[r2SCAN] GB diffusion of Zr in the Σ5 (310)[001] symmetric tilt GB of fcc Cu (remark: this method missed its lab check): migration barrier of the pair of substitutional Zr and a vacancy on Cu sites (along [001]) = 1.73 eV, migration barrier of the pair of substitutional Zr and a vacancy on Cu sites (along [1-30]) = 2.09 eV, migration barrier of the Zr interstitial or interstitialcy (along [1-30]) = 2.04 eV